low-density a-InGaZnO$_4$ model with ρ = 5.24 g·cm⁻³, In atom (bonded to 4 O and 1 H; to 5 O without the defect; 1.97 Å from the defect) at an O vacancy holding one H (charge +1; as H on metal; the missing O was bonded to 1 In, 1 Ga and 1 Zn; nearest metals Zn at 1.9 Å, In at 2.2 Å, Zn at 2.7 Å, Ga at 2.9 Å and In at 3.2 Å)
functional: HSE06 on r2SCAN geometries
remark: such values missed their lab check, which had only other elements; a learned potential made the glass
C_Q(¹¹⁵In): 227 MHz